Formula	System	Method	Remark	Result
layer of OH adsorbed on the nickel/silicon-terminated (010) face of NiSi (indexed with b < a < c)	1.16 nm² cell	RPBE//rev-vdW-DF2	not checked against measurements; at best metastable in rev-vdW-DF2; lies above a mixture of thinner and denser layers in rev-vdW-DF2	mean formation energy per adsorbate (7.8 per nm², against H2O(g) and H2(g)) -0.80 eV
atomic F overlayer on the Al-Co co-terminated (110) face of CoAl	0.91 nm² cell	optB88-vdW//rev-vdW-DF2	not checked against measurements; the surface itself rearranges; at best metastable in rev-vdW-DF2	mean formation energy per adsorbate (15.4 per nm², against F2(g)) -3.66 eV
adlayer of TaCp on Al-terminated Al3Ta(110)	1.4 nm² cell	r2SCAN+rVV10//rev-vdW-DF2	not checked against measurements; may be too high, as it was run without spin	mean formation energy per adsorbate (0.7 per nm², against Ta(s), CH4(g) and H2(g)) 5.60 eV; mean formation energy per adsorbate (1.4 per nm², against Ta(s), CH4(g) and H2(g)) 5.19 eV; mean formation energy per adsorbate (2.9 per nm², against Ta(s), CH4(g) and H2(g)) 5.26 eV; mean formation energy per adsorbate (4.3 per nm², against Ta(s), CH4(g) and H2(g)) 5.68 eV
an adlayer of OH on Si-terminated C49-TiSi2(021) (axes a < c < b)	1.36 nm² cell	RPBE//rev-vdW-DF2	not checked against measurements; the surface itself rearranges; lies above a mixture of thinner and denser layers in rev-vdW-DF2	mean formation energy per adsorbate (14.7 per nm², against H2O(g) and H2(g)) -0.61 eV
adsorbed CN on the Al-terminated (001) surface of θ-CuAl2	1.46 nm² cell	r2SCAN+rVV10//rev-vdW-DF2	not checked against measurements; the surface itself rearranges	mean formation energy per adsorbate (4.1 per nm², against CH4(g), NH3(g) and H2(g)) 2.49 eV; mean formation energy per adsorbate (6.8 per nm², against CH4(g), NH3(g) and H2(g)) 2.58 eV
acetylacetonate adsorbed on Ru(0001)	1.59 nm² cell, acac: acetylacetonate	RPBE//rev-vdW-DF2	not checked against measurements	mean formation energy per adsorbate (4.4 per nm², against CH4(g), H2O(g) and H2(g)) 7.42 eV
adlayer of atomic Ru on Ru/Si-terminated CsCl-type RuSi(110)	0.97 nm² cell	rev-vdW-DF2	not checked against measurements; the surface itself rearranges; lies above a mixture of thinner and denser layers in rev-vdW-DF2; the program warned about an electronic state	mean formation energy per adsorbate (10.3 per nm², against Ru(s)) 1.07 eV
an adlayer of CH3O on N/Ti-terminated TiN(100)	1.07 nm² cell	r2SCAN+rVV10//rev-vdW-DF2	not checked against measurements	mean formation energy per adsorbate (9.3 per nm², against CH4(g), H2O(g) and H2(g)) -0.05 eV; mean formation energy per adsorbate (10.2 per nm², against CH4(g), H2O(g) and H2(g)) 0.09 eV; mean formation energy per adsorbate (11.2 per nm², against CH4(g), H2O(g) and H2(g)) 0.20 eV
atomic Cl adlayer on Si-terminated TaSi2(10-12)	1.53 nm² cell	rev-vdW-DF2	not checked against measurements	mean formation energy per adsorbate (0.7 per nm², against Cl2(g)) -2.21 eV; mean formation energy per adsorbate (2.6 per nm², against Cl2(g)) -2.21 eV; mean formation energy per adsorbate (3.9 per nm², against Cl2(g)) -2.18 eV; mean formation energy per adsorbate (5.2 per nm², against Cl2(g)) -2.17 eV; mean formation energy per adsorbate (6.5 per nm², against Cl2(g)) -2.11 eV
an adlayer of BH on Pt(111)	1.29 nm² cell	rev-vdW-DF2	the surface itself rearranges	mean formation energy per adsorbate (17.1 per nm², against BH3(g) and H2(g)) -1.53 eV
CH/Mo(110)	1.12 nm² cell	rev-vdW-DF2	-	mean formation energy per adsorbate (0.9 per nm², against CH4(g) and H2(g)) 0.17 eV; mean formation energy per adsorbate (3.6 per nm², against CH4(g) and H2(g)) 0.12 eV; mean formation energy per adsorbate (5.3 per nm², against CH4(g) and H2(g)) 0.32 eV; mean formation energy per adsorbate (7.1 per nm², against CH4(g) and H2(g)) 0.41 eV; mean formation energy per adsorbate (8.9 per nm², against CH4(g) and H2(g)) 0.55 eV; mean formation energy per adsorbate (10.7 per nm², against CH4(g) and H2(g)) 0.68 eV
adlayer of Cp on Si-terminated tetragonal MoSi2(112)	1.24 nm² cell	optB88-vdW//rev-vdW-DF2	not checked against measurements; the surface itself rearranges; a forced packing, past saturation	mean formation energy per adsorbate (5.6 per nm², against CH4(g) and H2(g)) 5.85 eV